Simulation summary

GW (G₀W₀@r²SCAN) run on CaV2O6 (C2/m), Cr substituting for V, 1 in 6 (remark: doubtful) finished: calculated widest gap near the Fermi level = 3.028 eV